At the DFT-r2SCAN level, the (010) surface of Sc7Ge2Te2 (space group Imm2) (ending in Sc over Sc and Sc) shows a vacuum work function of 3.4 eV.